First-principles data

Task: estimate the r2SCAN+D3(BJ) result for WMo3ReS10 in Cm.
Answer: density of states within about 0.4 eV of the Fermi level 0.379 states/eV per atom

Task: estimate the DFT (LDA) result for a neutral V_Al center (6-fold site) in Sc3CoAl5 in Amm2 (36-atom supercell).
Answer: density of states within about 0.4 eV of the Fermi level 0.672 states/eV per atom

Q: What does DFT-r2SCAN give for Sb substituting for Te (site 3 of 4) in TiMo3Te8 in Pmm2 (1 in 16)?
A: The density of states within about 0.4 eV of the Fermi level is 0.443 states/eV per atom.

Task: estimate the SCAN result for the (001) face of low cristobalite (SiO2) (7.0 Å thin film).
Answer: ionization potential 8.39 eV
As measured, SiO2 (amorphous) has an ionisation energy of 9.4 eV.

Task: estimate the DFT-PBEsol result for a Cd_Zn center (site 2 of 2) in BeZn3O4 in Pmn2_1 (site fraction 1/12).
Answer: substitution energy 1.22 eV

Q: What does vdW-DF-cx give for Sc6Te3S2 in C2 (remark: doubtful: it includes the strain energy of another functional's geometry)?
A: The formation energy is -1.34 eV per atom.

Q: What does rVV10 give for Hf2Ti2SnS10 in C2/m (remark: doubtful)?
A: The mean electron effective mass is 0.74 electron masses.

Q: What does DFT-r2SCAN give for a neutral V_Pt center (site 4 of 4) in Mg2Pt9Ga in P4/mmm (24-atom supercell)?
A: The mean outward shift of the defect site's first shell of neighbours is -0.046 Å and the largest shift of a host atom is 0.118 Å.